Simulation summary

amorphous InGaZnO₄ (a-InGaZnO₄), O atom (bonded to 2 In and 1 Zn; 2.92 Å from the defect) at an O vacancy holding one H (charge +1; as H on metal; the missing O was bonded to 1 Ga and 3 Zn; nearest metals Zn at 1.8 Å, Zn at 1.9 Å, Zn at 2.6 Å, Ga at 3.0 Å and In at 3.4 Å); LAK on r2SCAN geometries (remark: such values missed their lab check; a learned potential made the glass); ¹⁷O C_Q: 5.49 MHz
amorphous In-Ga-Zn oxide (In:Ga:Zn = 5:1:3), O atom (bonded to 2 In and 2 Zn; 3.29 Å from the defect) at an O vacancy (charge +2; the missing O was bonded to 3 In and 1 Ga; nearest metals In at 2.3 Å, In at 2.3 Å, Ga at 2.5 Å, In at 2.6 Å and In at 3.4 Å); HSE06 on r2SCAN geometries (remark: such values missed their lab check; a learned potential made the glass); ¹⁷O C_Q: -3.23 MHz
non-crystalline In–Ga–Zn oxide with [In]:[Ga]:[Zn] = 4:2:3, O atom (bonded to 2 In, 1 Ga and 1 Zn at 1.85 to 2.25 Å), no defects, quench #5; DFT (r2SCAN) (remark: such values missed their lab check; a learned potential made the glass); ¹⁷O C_Q: -2.01 MHz; ηQ: 0.52
amorphous In-Zn-O with In:Zn = 1:3, O atom (bonded to 4 Zn; 3.61 Å from the defect) at interstitial H (charge -1; as H on metal; nearest metals Zn at 1.7 Å, Zn at 1.7 Å, Zn at 2.5 Å, Zn at 2.7 Å and Zn at 2.8 Å); HSE06 on r2SCAN geometries (remark: such values missed their lab check; a learned potential made the glass; usually not the lowest form at this charge); ¹⁷O C_Q: 2.87 MHz